[r2SCAN] tetragonal AuCu2GaSe4 (I-42m, No. 121), +2% (100) biaxial strain: elastic strain energy = 1.474 meV per atom, ⟨σ_∥⟩ (tension positive) = 0.644 GPa
[rev-vdW-DF2] BaSrZrTiO6 (F-43m), +4.5% uniaxial strain along [001]: elastic strain energy = 19.73 meV per atom, stress along the uniaxial loading direction (positive for tension) = 9.654 GPa
[PET-MAD-S 1.6+D3(BJ) (machine-learned potential)] rhombohedral ordered In0.75Ga0.25Se (R3m, No. 160), +2% biaxial (0001) strain at constant perpendicular cell length: elastic strain energy = 6.390 meV per atom, ⟨σ_∥⟩ (tension positive) = 1.768 GPa
[r²SCAN+D3(BJ)] trigonal Al4AsGa2P5 (P3m1, No. 156), -3% (0001) biaxial strain: elastic strain energy = 25.11 meV per atom, ⟨σ_∥⟩ (tension positive) = -6.666 GPa
[PBEsol] monoclinic Mg2P4Sr3 (C2/m, No. 12), -1% (100) biaxial strain: elastic strain energy = 1.980 meV per atom, ⟨σ_∥⟩ (tension positive) = -1.258 GPa
[MACE-MPA-0 (machine-learned potential)] AgCdGaTe2Se (Cc), +1.5% biaxial strain in the (100) plane: elastic strain energy = 3.085 meV per atom, ⟨σ_∥⟩ (tension positive) = 1.038 GPa
[PET-OMat-S (machine-learned potential)] ordered W0.5Mo0.5O3, freestanding sheet, isotropic in-plane strain of -0.8%: elastic strain energy = 1.691 meV per atom, mean normal membrane stress (tension positive) = -1.906 N/m
[MACE-MPA-0 (machine-learned potential)] orthorhombic Al2As3In2P (Cmm2, No. 35), -1.5% (001) biaxial strain: elastic strain energy = 2.638 meV per atom, ⟨σ_∥⟩ (tension positive) = -1.135 GPa